First-principles data

When ZrGeSb (space group P4/nmm, tetragonal) (-1% uniaxial strain along [001]) is calculated with HSE06 (remark: without LO-TO splitting), the ω_max(Γ) is 225 cm-1. We ran HSE06 on Cd3Hg2S5 (space group R3m) (-2% uniaxial strain along [0001]) (remark: without LO-TO splitting) and found that its ω_max(Γ) is 298 cm-1. When WRhCu2 intermetallic (space group P4/mmm, tetragonal) is calculated with HSE06 (remark: without LO-TO splitting), the ω_max(Γ) is 217 cm-1. When Ti3Mn2Fe intermetallic (space group P4/mmm, tetragonal) (-1.5% biaxial strain in the (001) plane) is calculated with PBEsol (remark: without LO-TO splitting), the ω_max(Γ) is 332 cm-1.